crystal  space group  method  remark  result
Y₂H₂SOSe₂  Pm, No. 6  PBEsol  -  reciprocal of the direction-averaged inverse hole effective mass 0.761 m₀; highest zone-center phonon frequency of the computed cell 3561 cm^-1
trigonal Pb$_{2}$HgZn$_{3}$Te$_{6}$  #156  MS0  -  reciprocal of the direction-averaged inverse hole effective mass 0.213 m₀
monoclinic HgAlSBr  #8  mTASK  -  reciprocal of the direction-averaged inverse hole effective mass 0.987 m₀
orthorhombic CdZn$_{4}$Se$_{3}$Te$_{2}$  #44  r2SCAN  -  reciprocal of the direction-averaged inverse hole effective mass 0.268 m₀
tetragonal Na$_{2}$CdTiO$_{4}$  #82  r²SCAN+D3(BJ)  -  reciprocal of the direction-averaged inverse hole effective mass 2.840 m₀
monoclinic SbScSeSTe  #8  rVV10  doubtful  reciprocal of the direction-averaged inverse hole effective mass 0.435 m₀
MgBe2ZnSeS3  Cm  r²SCAN+D3(BJ)-ATM  -  reciprocal of the direction-averaged inverse hole effective mass 0.509 m₀; highest zone-center phonon frequency of the computed cell 551.6 cm^-1; mixing enthalpy with respect to P-42m MgBe$_{2}$ZnSe$_{4}$ and P-42m MgBe$_{2}$ZnS$_{4}$ 8.236 meV per atom
cubic Ba$_{2}$CdH$_{6}$  #225  r²SCAN+D3(BJ)  -  reciprocal of the direction-averaged inverse hole effective mass 0.382 m₀